- monoclinic TiSnSi<sub>2</sub>O<sub>8</sub> (Pm): PBE+U electron effective mass m* 0.88 m_e
- β-gallium selenide (P6<sub>3</sub>/mmc), ultrathin sheet, 2 layers: PBE+D3(BJ) electron effective mass m* 0.14 m_e